Simulation summary

a-In–Ga–Zn–O with cation ratio In:Ga:Zn = 1:4:1, Zn atom (bonded to 4 O; 3.76 Å from the defect) at an O vacancy holding one H (charge -1; as H on metal; the missing O was bonded to 1 In, 1 Ga and 1 Zn; nearest metals Ga at 1.5 Å, In at 1.8 Å, Zn at 2.3 Å, In at 3.4 Å and Ga at 3.6 Å)
functional: r2SCAN
remark: not checked against measurements; a learned potential made the glass; metals trap two of the electrons, and in HSE06 such forms are almost never as stable as charge +1; without the cell's charged background, about 0.2 eV higher per unit of positive charge; with the core hole its sign may differ
initial-state Zn 1s binding-energy shift (relative to its element's mean in the defect-free film): -0.01 eV
initial-state Zn 1s binding-energy shift (relative to the same atom without the defect): -0.14 eV

Ga-Zn-O in the amorphous phase (Ga:Zn at. ratio 1:2), Zn atom (bonded to 4 O; 3.72 Å from the defect) at an O vacancy with one H 2.8 Å away (charge -1; as H on metal; the missing O was bonded to 3 Ga; the metals nearest to the vacant site are Ga at 1.5 Å, Ga at 1.6 Å, Ga at 2.5 Å, Zn at 3.3 Å and Zn at 3.7 Å)
functional: r2SCAN
remark: not checked against measurements; a learned potential made the glass; metals trap two of the electrons, and in HSE06 such forms are almost never as stable as charge +1; without the cell's charged background, about 0.2 eV higher per unit of positive charge; with the core hole its sign may differ
initial-state Zn 1s binding-energy shift (relative to its element's mean in the defect-free film): -0.29 eV
initial-state Zn 1s binding-energy shift (relative to the same atom without the defect): -0.28 eV

Ga-Zn-O in the amorphous phase (Ga:Zn at. ratio 1:5), Zn atom (bonded to 4 O; 2.45 Å from the defect) at interstitial H (charge -1; as H on metal; nearest metals Zn at 1.6 Å, Zn at 1.7 Å, Zn at 2.4 Å, Zn at 2.4 Å and Zn at 3.0 Å)
functional: r2SCAN
remark: not checked against measurements; a learned potential made the glass; usually not the lowest form at this charge; without the cell's charged background, about 0.2 eV higher per unit of positive charge; with the core hole its sign may differ
initial-state Zn 1s binding-energy shift (relative to its element's mean in the defect-free film): -0.32 eV
initial-state Zn 1s binding-energy shift (relative to the same atom without the defect): 0.23 eV

amorphous Ga-Zn oxide (Ga:Zn = 1:1), Zn atom (bonded to 4 O; 2.43 Å from the defect) at interstitial H (charge -1; as a hydroxyl; nearest metals Zn at 2.4 Å, Ga at 2.5 Å, Ga at 2.6 Å, Zn at 2.7 Å and Ga at 3.0 Å)
functional: r2SCAN
remark: not checked against measurements; a learned potential made the glass; metals trap two of the electrons; includes a lasting rearrangement of the glass; without the cell's charged background, about 0.2 eV higher per unit of positive charge; with the core hole its sign may differ
initial-state Zn 1s binding-energy shift (relative to its element's mean in the defect-free film): -0.01 eV
initial-state Zn 1s binding-energy shift (relative to the same atom without the defect): 0.01 eV

a-In–Ga–Zn–O with cation ratio In:Ga:Zn = 5:1:3, Zn atom (bonded to 5 O; 3.36 Å from the defect) at an O vacancy holding one H (charge +1; as H on metal; the missing O was bonded to 1 In, 1 Ga and 1 Zn; nearest metals Ga at 1.7 Å, Zn at 1.8 Å, In at 2.3 Å, Zn at 3.4 Å and In at 3.5 Å)
functional: r2SCAN
remark: not checked against measurements; a learned potential made the glass; without the cell's charged background, about 0.2 eV higher per unit of positive charge; with the core hole its sign may differ
initial-state Zn 1s binding-energy shift (relative to its element's mean in the defect-free film): -0.06 eV
initial-state Zn 1s binding-energy shift (relative to the same atom without the defect): -0.02 eV

In-Zn-O in the amorphous phase (In:Zn at. ratio 1:5), Zn atom (bonded to 4 O; 2.02 Å from the defect) at an O vacancy (charge +2; the missing O was bonded to 1 In and 3 Zn; nearest metals Zn at 2.0 Å, Zn at 2.2 Å, Zn at 2.5 Å, In at 2.6 Å and In at 3.3 Å)
functional: r2SCAN
remark: not checked against measurements; a learned potential made the glass; without the cell's charged background, about 0.2 eV higher per unit of positive charge; with the core hole its sign may differ
initial-state Zn 1s binding-energy shift (relative to its element's mean in the defect-free film): 0.15 eV
initial-state Zn 1s binding-energy shift (relative to the same atom without the defect): 0.39 eV

In-Zn-O in the amorphous phase (In:Zn at. ratio 2:1), Zn atom (bonded to 4 O; 2.28 Å from the defect) at an O vacancy with one H 2.7 Å away (charge -1; as H on metal; the missing O was bonded to 3 In and 1 Zn; the metals nearest to the vacant site are In at 1.5 Å, In at 2.1 Å, Zn at 2.2 Å, In at 2.4 Å and In at 3.7 Å)
functional: r2SCAN
remark: not checked against measurements; a learned potential made the glass; it may ionize in a larger cell; metals trap two of the electrons, and in HSE06 such forms are almost never as stable as charge +1; without the cell's charged background, about 0.2 eV higher per unit of positive charge; with the core hole its sign may differ
initial-state Zn 1s binding-energy shift (relative to its element's mean in the defect-free film): -0.07 eV
initial-state Zn 1s binding-energy shift (relative to the same atom without the defect): -0.15 eV

a-In–Ga–Zn–O with cation ratio In:Ga:Zn = 3:2:1, Zn atom (bonded to 4 O; 3.43 Å from the defect) at interstitial H (charge +1; as a hydroxyl; nearest metals In at 2.5 Å, In at 2.5 Å, In at 2.6 Å, In at 3.1 Å and Ga at 3.3 Å)
functional: r2SCAN
remark: not checked against measurements; a learned potential made the glass; without the cell's charged background, about 0.2 eV higher per unit of positive charge; with the core hole its sign may differ
initial-state Zn 1s binding-energy shift (relative to its element's mean in the defect-free film): 0.31 eV
initial-state Zn 1s binding-energy shift (relative to the same atom without the defect): 0.02 eV